formula  space group  case  theory  result
Hf0.65Zr0.35Se3  P2_1/m, #11  disordered solid solution  r2SCAN+rVV10  average first-neighbour Hf–Se interatomic distance 2.76 Å; average first-neighbour Zr–Se interatomic distance 2.78 Å
Ni1.5Mn1.5V2O8  Cmce, #64  disordered solid solution  r2SCAN+U  average first-neighbour Ni–O interatomic distance 2.07 Å; average first-neighbour Mn–O interatomic distance 2.15 Å
Hf0.367Zr0.633S3  P2_1/m, #11  disordered solid solution  r2SCAN+rVV10  average first-neighbour Hf–S interatomic distance 2.62 Å; average first-neighbour Zr–S interatomic distance 2.64 Å
Mo0.65Hf0.35Se2  R3m, #160  disordered solid solution  r2SCAN+rVV10  average first-neighbour Mo–Se interatomic distance 2.55 Å; average first-neighbour Hf–Se interatomic distance 2.65 Å
CaV1.25Al0.75O4  Pnma, #62  disordered solid solution  r2SCAN+U  average first-neighbour V–O interatomic distance 2.03 Å; average first-neighbour Al–O interatomic distance 1.95 Å
Pd2Si0.238As0.762  P-62m, #189  disordered solid solution  r²SCAN  average first-neighbour Pd–Si interatomic distance 2.54 Å; average first-neighbour Pd–As interatomic distance 2.64 Å
NbN0.5S0.5  P-6m2, #187  disordered solid solution  r²SCAN  average first-neighbour Nb–N interatomic distance 2.33 Å; average first-neighbour Nb–S interatomic distance 2.46 Å
Zr0.762Mo0.238S2  P-3m1, #164  disordered solid solution  r2SCAN+rVV10  average first-neighbour Zr–S interatomic distance 2.56 Å; average first-neighbour Mo–S interatomic distance 2.48 Å
Ba3V0.5As1.5O8  R-3m  random alloy  r²SCAN  average first-neighbour V–O interatomic distance 1.71 Å; average first-neighbour As–O interatomic distance 1.69 Å
ZnSiAs1.25P0.75  I-42d, #122  disordered solid solution  r²SCAN  average first-neighbour Zn–As interatomic distance 2.44 Å; average first-neighbour Zn–P interatomic distance 2.38 Å; average first-neighbour Si–As interatomic distance 2.35 Å; average first-neighbour Si–P interatomic distance 2.28 Å
Ba2Sn0.5Zr0.5O4  I4/mmm  random alloy  r²SCAN  average first-neighbour Sn–O interatomic distance 2.08 Å; average first-neighbour Zr–O interatomic distance 2.10 Å
MoSe0.75S1.25  P6_3/mmc, #194  disordered solid solution  r2SCAN+rVV10  average first-neighbour Mo–Se interatomic distance 2.52 Å; average first-neighbour Mo–S interatomic distance 2.41 Å
Pb0.244Ca0.756Se  Fm-3m, #225  disordered solid solution  r2SCAN+rVV10  average first-neighbour Pb–Se interatomic distance 3.05 Å; average first-neighbour Ca–Se interatomic distance 2.97 Å
CuAl0.375Ga0.625Te2  I-42d, #122  disordered solid solution  r2SCAN+rVV10  average first-neighbour Al–Te interatomic distance 2.63 Å; average first-neighbour Ga–Te interatomic distance 2.64 Å
GaSb0.933N0.067  F-43m, #216  disordered solid solution  r2SCAN+rVV10  average first-neighbour Ga–Sb interatomic distance 2.64 Å; average first-neighbour Ga–N interatomic distance 2.07 Å
CuTiCoS4  Fd-3m  random alloy  r²SCAN  average first-neighbour Ti–S interatomic distance 2.43 Å; average first-neighbour Co–S interatomic distance 2.30 Å